DFT results

1. clean ruthenium (0001) versus OH-terminated amorphous HfO$_2$ (6.7 OH/nm²), initial uptake of tetrakis(dimethylamido)hafnium after the inhibitor butanal (100 Pa; a layer with a one-molecule gap in each cell wherever it stays), precursor gas at 10 Pa: transition-state theory on optB88-vdW//r2SCAN+rVV10 (no better than guessing on published processes) (remark: r2SCAN+rVV10 missed its lab check on sticking probabilities; first steps on ideal surfaces, not a film's selectivity; one patch of a glass that a learned potential made; the limits are for a further step that takes 1 s or no time; this approach missed its lab check on selectivity; uptake on HfO2 is rough; uptake on Ru(0001) may be too high) lower limit of log10 of the uptake rate on Ru(0001) over that on HfO2 (150 °C) -1.5, lower limit of log10 of the uptake rate on Ru(0001) over that on HfO2 (250 °C) -5.7, lower limit of log10 of the uptake rate on Ru(0001) over that on HfO2 (350 °C) -6.5, upper limit of log10 of the uptake rate on Ru(0001) over that on HfO2 (150 °C) 0.0, upper limit of log10 of the uptake rate on Ru(0001) over that on HfO2 (250 °C) 0.0, upper limit of log10 of the uptake rate on Ru(0001) over that on HfO2 (350 °C) -0.8